Simulation summary

## CdPb2NSb (P4/mmm)
DFT (r2SCAN) results
volume: 24 Å^3/atom

## CdZn3Se4 (P-4m2)
PET-OMat-S (machine-learned potential) results
volume: 25 Å^3/atom

## Sr2Ge3Se8 (C2/m), at 1 GPa
DFT (LDA) results
volume: 25 Å^3/atom

## Mo5V4Al (P4/mmm)
DFT (r2SCAN) results
volume: 15 Å^3/atom